Calculated properties

formula; system; functional; remark; result
substrate-free ZrO₂ film with a thickness of 8 cation layers, cut parallel to the (101) plane of the polar Pca21 crystal; bulk P along [001], NH-substituted surfaces (3 O replaced per 37 Å² on each); r2SCAN on r2SCAN+rVV10 geometries; "not checked against measurements; includes the effect of the field from its faces' net charge; the bare film is only metastable; it may have no barrier to the lower form; only metastable"; energy per O-to-NH exchange on the clean film by reaction with NH₃ and loss of H₂O (products minus reactants) 0.980 eV
a free-standing (010) film of 6 cation layers cut from polar orthorhombic (Pca21) Hf0.5Zr0.5O2; polar axis c, Hf and Zr in alternate planes, with 2 × (O added as a peroxide) on each face per 27 Å² cell; one-shot HSE06 on r2SCAN+rVV10 orbitals and geometries; "not checked against measurements; the bare film is only metastable"; "ΔE per O added as peroxide (from bare film + O₂, ΔE < 0 favourable) 0.307 eV; Δ(E_vac − E_VBM) relative to the bare film (bulk VBM, mean of the two faces) 1.05 eV"